Computed values

As measured, Ir (fcc, Fm-3m) has a work function of 5.27 eV.
Task: estimate the LDA on rescaled PBEsol geometries result for the (553) Ir surface in Fm-3m (off-cut from (111), not reconstructed) (remark: not checked against measurements).
Answer: work function 5.57 eV